{"formula": "monoclinic Na5AuBi2", "sg": "C2/m", "xc": "r²SCAN", "formation energy [eV per atom]": -0.47}